Simulation summary

## SiMe3(NMe2) adsorbed on GaAs(100)-(2×2), ending in As-S pairs, coverage 0.78 per nm², intact
r2SCAN+rVV10 results
min. nonbonded d(N···As), N in adsorbate, As in surface: 3.01 Å
maximum adsorption-induced Si–N bond length change: 0.024 Å
maximum adsorption-induced C–H bond length change: 0.011 Å